We ran HSE06 hybrid DFT on a missing Ga atom next to the H interstitial in monoclinic InGaZnO4 (P2/m, no. 10) (row-ordered Ga/Zn, q = -1, S = 1/2, approximately C1 symmetry) (remark: this charge is never the stable one) and found that its net spin on all the Ga atoms is -0.01 electrons, its net spin on all the H atoms is 0.00 electrons, its net spin on all the In atoms is 0.00 electrons, its net spin on all the O atoms is 0.99 electrons and its net spin on all the Zn atoms is 0.02 electrons.

We ran PBEsol on HSE06 geometries on a gallium–nitrogen divacancy in GaN (defect charge +1, electron spin 1/2, point symmetry ~C1) and found that its net spin on all the Ga atoms is 0.01 electrons and its net spin on all the N atoms is 0.99 electrons.

We ran r²SCAN on HSE06 geometries on a Mn substitutional on Ga in monoclinic Ga2O3 (+1 charge state, spin-3/2, at the Ga site with 6 O neighbors at an average distance of 2.00 Å, near-Cs symmetry) and found that its net spin on all the Ga atoms is 0.04 electrons, its net spin on all the Mn atoms is 2.85 electrons and its net spin on all the O atoms is 0.11 electrons.